{"compound": "gas-phase addition of HBr to RuOF4 to form Ru(OH)BrF4", "method": "ωB97X-D3(BJ)", "Hirshfeld charge on the Ru in the first reactant [e]": 1.00, "H-Br distance (reacting bond in the second reactant) [Å]": 1.42, "H-Br Mayer bond order (reacting bond in the second reactant)": 0.99}